compound, space group, theory, result
Sn3TeSe8, R-3m, r2SCAN+rVV10, onset of interband transitions 1.10 eV; solar absorptance of an opaque sample 62 %; luminous transmittance T_lum for a 10 nm thin film 42 %; spectral extent of optical hyperbolicity 0.00 eV; average interband dielectric loss factor ε″ over the 800–2500 nm band 2.8
Cu2GeSiTe4, Fmm2, r2SCAN+rVV10, onset of interband transitions 0.62 eV; solar absorptance of an opaque sample 60 %; luminous transmittance T_lum for a 10 nm thin film 41 %; spectral extent of optical hyperbolicity 0.00 eV; average interband dielectric loss factor ε″ over the 800–2500 nm band 10
1T-HfTe2, -, r2SCAN+rVV10, onset of interband transitions 0.86 eV; localized surface plasmon resonance quality factor −ε1/ε2 at 633 nm 0.29; solar absorptance of an opaque sample 57 %; luminous transmittance T_lum for a 10 nm thin film 48 %; spectral extent of optical hyperbolicity 0.00 eV; average interband dielectric loss factor ε″ over the 800–2500 nm band 9.5
Ge, I4/mmm, DFT (r2SCAN), onset of interband transitions 0.34 eV; solar absorptance of an opaque sample 58 %; luminous transmittance T_lum for a 10 nm thin film 27 %; spectral extent of optical hyperbolicity 0.00 eV; average interband dielectric loss factor ε″ over the 800–2500 nm band 2.3